Computed values

DFT-r2SCAN run on FePd4 in I4/m finished: iron electric field gradient (Vzz) = 0.43 ×10²¹ V/m², η of the EFG at Fe = 0.00, palladium electric field gradient (Vzz) = 2.55 ×10²¹ V/m², η of the EFG at Pd = 0.73, Pd quadrupolar coupling constant CQ (absolute value) = 40.7 MHz, highest pure quadrupole resonance frequency of palladium = 11.3 MHz
r2SCAN+rVV10 run on CaHfCl6 in P-31c finished: calcium electric field gradient (Vzz) = 1.01 ×10²¹ V/m², η of the EFG at Ca = 0.00, Ca quadrupolar coupling constant CQ (absolute value) = 0.994 MHz, highest pure quadrupole resonance frequency of calcium = 0.213 MHz, hafnium electric field gradient (Vzz) = 0.027 ×10²¹ V/m², η of the EFG at Hf = 0.00
DFT-r2SCAN run on monoclinic Ba2ScTcO6 in C2/m, monoclinic finished: scandium electric field gradient (Vzz) = 0.68 ×10²¹ V/m², η of the EFG at Sc = 0.39, Sc quadrupolar coupling constant CQ (absolute value) = 3.60 MHz, highest pure quadrupole resonance frequency of scandium = 0.760 MHz
DFT-r2SCAN run on orthorhombic Sc6RhZn5 in Cmmm, orthorhombic finished: rhodium electric field gradient (Vzz) = -1.06 ×10²¹ V/m², η of the EFG at Rh = 0.78